Calculated properties

Formula	Space group	Case	Theory	Remark	Result
RuTi	Pm-3m	Si impurity, rich limits from the elemental reference phases or the onset of spontaneous vacancy formation, neglecting secondary compound phases	optB86b-vdW on r²SCAN geometries	the same calculation in r2SCAN missed its lab check; this route is in doubt	Ru-rich equilibrium activation enthalpy of diffusion via V_Ru, with its most stable site as the zero of energy 8.96 eV; Q (V_Ti mechanism, equilibrium, Ru-rich, from the most stable site) 4.60 eV; Q (V_Ru mechanism, equilibrium, Ti-rich, from the most stable site) 4.86 eV; Ti-rich equilibrium activation enthalpy of diffusion via V_Ti, with its most stable site as the zero of energy 6.62 eV
reaction Mo(HN(CH3)2)(N(CH3)2)3N* → Mo(N(CH3)2)3N* + HN(CH3)2* on Mo/N-terminated β-Mo2N(001)	-	-	rev-vdW-DF2	this method missed its lab check; only an estimate, as no saddle converged	energy barrier for the surface reaction from the adsorbed initial state 0.94 eV
Rh	Fm-3m	Ca migration by the vacancy mechanism, on Rh's site, paired with a vacancy of Rh	PBEsol on r²SCAN geometries	the same calculation in r2SCAN missed its lab check on differences between solutes	activation energy for diffusion including vacancy formation, thermal equilibrium vacancies 3.63 eV; Q at fixed vacancy concentration 1.47 eV
ZrS2(1L)/Al2Se3(1L) stack (polar Al2Se3, α-In2Se3 prototype)	-	(1×1)/(1×1) cell, lattice mismatch taken up by the polar layer, its dipole and fourfold-coordinated side facing ZrS2	r²SCAN+rVV10	not checked against measurements; rough, as the gap is nearly or fully closed	calculated Eg 0.00 eV
H2PO4⁻ attack on a TaO(OH)2-OTaO(OH)2 cluster representing Ta2O5 with Ta–O bond rupture in aqueous medium	-	pathway with the entering group first bound to the metal, at 1 M etchant with 3 more explicit waters	LC-ωPBE-D3(BJ)/SMD//B3LYP-D4	this method missed its lab check; includes the metal's uptake of water; the metal may hold too few waters; forms with a further bridge, which can be much lower, were left out	ΔG of the product complex vs. separated reactants (25 °C) -88.1 kJ mol⁻¹
HCOOH* → COOH* + H* on Ru(0001) with 1.3 hfac ligands per nm² preadsorbed	-	1.59 nm² cell, hfac: hexafluoroacetylacetonate	optB88-vdW//rev-vdW-DF2	the same calculation in rev-vdW-DF2 missed its lab check on clean surfaces' barriers	activation barrier for the back reaction starting from separately adsorbed products 0.96 eV
4H-SiC	-	pair made of a Si monovacancy and a H interstitial defect, hexagonal Si site, spin moment 1 μB in charge state 0 and 2 μB in charge state -1	r²SCAN	may be a broken-symmetry spin state; the spin is unsure; such values missed their lab check	emission FWHM at 0 K for electron capture in charge state 0 0.33 eV; full width at half maximum of the emission band at 0 K for hole capture at charge -1 0.33 eV
substitutional Al on the Ni site at the coincidence-site-lattice interface between Si-terminated NiSi2(111) and Ti-terminated TiN(111)	-	solute coverage 1 atom per 0.88 nm², 7:12 coincidence cell, 10.9° rotation, TiN strained -2.8% and -2.8%	r²SCAN	not checked against measurements; an idealized interface, with no sites tried inside the TiN; the conductor would break within itself first	bulk-to-free-surface segregation energy of a substitutional solute, bulk NiSi2 to NiSi2 fracture surface (negative ⇒ segregation favoured) -0.88 eV
Re	P63/mmc	interstitial N, under 1 bar each of NH3 and H2, if no compound forms	r²SCAN	this method missed its lab check on heats of solution	log₁₀ solubility of N (N/host atomic ratio) at 100 °C -10.6; log₁₀ solubility of N (N/host atomic ratio) at 400 °C -5.4; log₁₀ solubility of N (N/host atomic ratio) at 800 °C -2.8
Al3Sc	Pm-3m	L12 structure, under a constant hydrostatic tension of 2 GPa, in tension along [111], other stresses relaxed, stress and strain counted from the hydrostatic state	r²SCAN	-	minimum eigenvalue of the acoustic tensor at 15% tensile strain 10.9 GPa
β-Ga2O3	-	pair made of a Fe-for-Ga substitution and a Zr-for-Ga substitution, charge +1, spin 5/2, on the Ga site with 6 O at a mean 2.00 Å and the Ga site with 6 O at a mean 2.00 Å, about C1 symmetry, nucleus: Zr with 6 O at 2.01 to 2.17 Å, part of the defect, 3.13 Å from the atom with the most spin	r²SCAN on HSE06 geometries	not checked against measurements	quadrupolar coupling constant of ⁹¹Zr -30.9 MHz
the aqueous oxidation of the Ge-Si bond of Ge(SiH3)(OH)2-SiH3 (a cluster model of SiGe) by H2O2	-	no further explicit waters, etchant at 1 mol/L, multistep oxidation	B3LYP-D4/C-PCM	this method missed its lab check; ωB97M-V's barriers for Ge and SiGe are far above those from measured etch rates	Gibbs energy change at 25 °C on going from the structure at the foot of the ωB97M-V barrier to the one at its top 102.4 kJ mol⁻¹
SiHCl3 adsorbed on Si-terminated IrSi(011) (axes b < a < c) precovered with 19.1 Ir per nm²	-	1.57 nm² cell	rev-vdW-DF2	the surface itself rearranges; it may split as it lands	shortest Cl–Ir bond length between adsorbate and surface 2.52 Å; longest intra-adsorbate Cl-Si bond length 2.10 Å; silicon–hydrogen bond length in the adsorbate 1.48 Å
amorphous phase of In-Ga-Zn-O with 2:2:1 cation stoichiometry	-	hydroxyl's O at interstitial H (charge +1)	r²SCAN	such values missed their lab check; a learned potential made the glass; some sites include a lasting rearrangement of the glass	average of abs(C_Q) for oxygen-17 over the 4 sites where it is bound to 3 In 4.30 MHz
S-covered Nb(110) at a coverage of 1.1 S atoms/nm², starting from the clean surface	-	surface unit cell of 0.92 nm²	r²SCAN+rVV10	from a provisional projection	average S–Nb ICOHP of added S bonded to 4 Nb -2.72 eV; average covalent bond order ICOBI between S and Nb for newly added S bonded to 4 Nb 0.47
single Au adatom on one-layer WS2	-	-	rev-vdW-DF2	the same calculation in r2SCAN+rVV10 missed its lab check on metal adatoms	adsorption energy relative to the free atom (negative = bound) -0.825 eV
NH2 adsorbed on Ge(100)-(2×1) with one SH and one H per dimer, all SH on the same side of the row	-	associative (non-dissociative) adsorption at 0.78 nm⁻²	r²SCAN+rVV10	not checked against measurements; at best metastable, as a reacted form is lower in r2SCAN+rVV10; a bond of the surface opens	ΔE_ads (negative means binding) -1.54 eV
bare Au(111) surface	-	ordered monolayer of the sulfonic acid C12H26O3S (R-SO3H → RSO3* + ½ H2, R = dodecyl), 4.58 molecules/nm², 1 per cell	BEEF-vdW on rev-vdW-DF2 geometries	not checked against measurements; without the herringbone reconstruction	energy change per molecule on reaction of the gas with the uncoated surface (negative if energy is released) -0.54 eV; WF of the uncoated surface 5.34 eV
amorphous In-Ga oxide (In:Ga = 2:1)	-	Ga atom (bonded to 6 O; 3.48 Å from the defect) at an O vacancy holding one H (charge -1; as H on metal; the missing O was bonded to 2 In and 1 Ga; nearest metals Ga at 1.9 Å, In at 2.1 Å, In at 2.3 Å, In at 3.2 Å and Ga at 3.3 Å)	r²SCAN	such values missed their lab check; a learned potential made the glass; metals trap two of the electrons, and in HSE06 such forms are almost never as stable as charge +1	⁷¹Ga quadrupole coupling C_Q (eQV_zz/h) 26.8 MHz; EFG asymmetry parameter η 0.54
amorphous Ga-Zn oxide (Ga:Zn = 1:5)	-	Zn atom (bonded to 4 O; 3.65 Å from the defect) at an O vacancy holding one H (charge -1; as H on metal; the missing O was bonded to 4 Zn; nearest metals Zn at 1.6 Å, Zn at 1.8 Å, Zn at 2.1 Å, Zn at 2.3 Å and Zn at 3.1 Å)	HSE06 on r²SCAN geometries	such values missed their lab check; a learned potential made the glass; it may ionize in a larger cell; metals trap two of the electrons, and in HSE06 such forms are almost never as stable as charge +1	⁶⁷Zn quadrupolar coupling constant C_Q 13.9 MHz
gas-phase reaction Ti(CH3)Cl3 + HCOOH → Ti(HCOO)(CH3)Cl2 + HCl	-	-	collision-limit rate theory on CCSD(T)//ωB97X-D3(BJ)	the same calculation in ωB97M-V missed its lab check on rates; no saddle was found, and the real rate may be far lower; a second search found a slower path, over a saddle	base-10 logarithm of an upper limit to the limiting high-pressure rate constant k∞ in cm³ molecule⁻¹ s⁻¹ at 100 °C -11.7; base-10 logarithm of an upper limit to the limiting high-pressure rate constant k∞ in cm³ molecule⁻¹ s⁻¹ at 200 °C -11.4; base-10 logarithm of an upper limit to the limiting high-pressure rate constant k∞ in cm³ molecule⁻¹ s⁻¹ at 300 °C -11.1; base-10 logarithm of an upper limit to the limiting high-pressure rate constant k∞ in cm³ molecule⁻¹ s⁻¹ at 400 °C -11.0
cubic Y2O3	Ia-3	Si on Y's site next to Si on Y's site, charge +1, spin 1/2, on the Y site with 6 O at a mean 2.28 Å and the Y site with 6 O at a mean 2.28 Å, about C1 symmetry, nucleus: Y with 6 O at 2.17 to 2.56 Å, with the most spin	r²SCAN on HSE06 geometries	this charge is never the stable one	spin density integrated over the atom's Voronoi cell 0.280 electrons
AlN	-	pair made of a Mg-for-Al substitution and a Sc-for-Al substitution, charge 0, spin 1/2, about Cs symmetry, nucleus: Sc with 4 N at 2.04 to 2.05 Å, part of the defect, 4.98 Å from the atom with the most spin	HSE	transition-metal guests' couplings missed their lab check	a_iso(⁴⁵Sc) 11.8 MHz; axial anisotropic part b of the scandium-45 hyperfine tensor (A∥ = a + 2b) 2.40 MHz
a free-standing (100) film of 6 cation layers cut from polar orthorhombic (Pca21) HfO2	-	polar axis c, 1×2 cell, bare, doped with 1 Al for Hf and 1 F for O per 51 Å² cell, dopants in the second cation layer	r²SCAN+rVV10	not checked against measurements; includes a lasting rearrangement of the host; the k-mesh can miss a band edge	ionization energy of the surface near the dopants 8.08 eV; ionization energy at the surface far from the dopants 7.67 eV; electron affinity (EA) at the face closest to the dopants 3.78 eV; EA (far face) 3.37 eV; calculated Eg (counting any surface states) 4.30 eV
aqueous conversion of [Co(C9H6NO)(H2O)4]⁺ (octahedral, quartet, ligand bound by 1 phenolic O and 1 ring N) to [Co(C9H6NO)(H2O)3]⁺ (trigonal bipyramidal, quartet, ligand bound by 1 phenolic O and 1 ring N)	-	balanced by liquid water; ligand, in any protonation state: 8-hydroxyquinolinate	PBE0-D3(BJ)/SMD//B3LYP-D4 with no outer waters	not checked against measurements	standard-state Gibbs free energy change (25 °C) 8.8 kJ mol⁻¹
diffusion of O atoms along the Σ5 (210) symmetric tilt grain boundary ([001] tilt axis) in bcc Mo	-	-	RPBE	the same calculation in r2SCAN missed its lab check; the path in the bulk is nearly flat, and its top is unsure	minimum activation energy over directions, referenced to bulk diffusion 0.63 eV
amorphous oxide of In and Zn in the atomic ratio 5:1	-	60 In atoms, pristine structure from quench run 6	LAK on r²SCAN geometries	such values missed their lab check, which had only other elements; a learned potential made the glass	mean absolute C_Q(¹¹⁵In) (all sites) 207 MHz; mean absolute ¹¹⁵In quadrupolar coupling constant C_Q over the 29 sites coordinated by 5 O atoms 209 MHz; mean absolute ¹¹⁵In quadrupolar coupling constant C_Q over the 29 sites coordinated by 6 O atoms 202 MHz
hexagonal GeO2	-	pair made of an Al-for-Ge substitution and a Si-for-Ge substitution, charge 0, spin 1/2, about C1 symmetry, nucleus: O with 1 Al at 1.72 Å and 1 Ge at 1.72 Å, 2.68 Å from the atom with the most spin	HSE	HSE06, which gave the structure, may spread the hole too far	smallest-magnitude principal value of the ¹⁷O hyperfine tensor 4.78 MHz; ¹⁷O A-tensor eigenvalue of intermediate magnitude 4.88 MHz; principal component of A(¹⁷O) with the largest absolute value -54.4 MHz; core contribution to the ¹⁷O Fermi contact term 16.6 MHz
α-cristobalite SiO2(101) with 4.9 NH2 per nm²	-	etch step (*O)2Si(OH)2 + H2O(g) → (*O)Si(OH)3 + *OH (H2O breaking the Si-O back bond; once the site has reacted with 1 H2O), 1.63 nm² supercell	transition-state theory on HSE06-D3(BJ)//r²SCAN+rVV10 with a CCSD(T) cluster correction	r2SCAN+rVV10 missed its lab check on barriers; the surface is metastable, as it has a lower form	base-10 logarithm of the reaction rate in s⁻¹ per unoccupied site, starting from the gaseous reactant at 1 Torr and 25 °C -18.9; base-10 logarithm of the reaction rate in s⁻¹ per unoccupied site, starting from the gaseous reactant at 1 Torr and 250 °C -10.2; base-10 logarithm of the reaction rate in s⁻¹ per unoccupied site, starting from the gaseous reactant at 1 Torr and 600 °C -5.5; log₁₀[k(25 °C)/s⁻¹] for reaction from the adsorbed complex -14.9; log₁₀[k(250 °C)/s⁻¹] for reaction from the adsorbed complex -3.4; log₁₀[k(600 °C)/s⁻¹] for reaction from the adsorbed complex 2.8
amorphous phase of In-Ga-Zn-O with 3:2:1 cation stoichiometry	-	O atom (bonded to 1 In and 2 Ga; to 2 In and 2 Ga without the defect; 2.54 Å from the defect) at an O vacancy (charge +2; the missing O was bonded to 1 In, 1 Ga and 2 Zn; nearest metals In at 2.2 Å, Zn at 2.3 Å, Ga at 2.5 Å, Zn at 2.6 Å and In at 3.6 Å)	r²SCAN	such values missed their lab check; a learned potential made the glass; includes a lasting rearrangement of the glass	¹⁷O quadrupolar coupling constant C_Q 6.19 MHz; EFG asymmetry parameter η 0.12
hafnon (HfSiO4)	-	Bi-for-Hf substitution, total magnetic moment 0 μB for q = +1 and 1 μB for q = 0	HSE06 + one-dimensional multiphonon theory	other routes probably dominate; depends on where the coupling is taken; such values missed their lab check badly, and real capture can be far faster	hole trapping cross-section at 300 K, direct multiphonon mechanism, trap charge 0 before capture 6.1e-20 cm²; hole trapping cross-section at 150 K, direct multiphonon mechanism, trap charge 0 before capture 5.5e-20 cm²; hole trapping cross-section at 450 K, direct multiphonon mechanism, trap charge 0 before capture 9.1e-20 cm²; Cp (300 K, direct multiphonon capture, defect charge q = 0 before capture) 3.7e-13 cm³/s; thermal activation energy of σp near 300 K, hole capture by the defect in charge state 0 0.02 eV
cubic Sc2O3	Ia-3	pair made of a H interstitial defect and a H interstitial defect, charge 0, atom: O with 4 Sc at 2.07 to 2.17 Å, 2.2 Å from the defect	PBEsol ΔSCF on r²SCAN geometries	such values missed their lab check	O 1s core-electron binding energy shift (ΔCEBE) relative to the pristine lattice -0.08 eV